First-principles data

When La5Fe2B6 (No. 166) is calculated with DFT-r2SCAN, the volume is 17.4 Å³ per atom.